First-principles data

Compound, Space group, Case, Theory, Remark, "Formation energy relative to that of Cl's most stable site (extreme Pt-rich limit, where a native defect costs no energy) [eV]"
platinum dialuminide, Fm3̄m, Cl atom occupying a Pt lattice site, RPBE, not checked against measurements, 0.10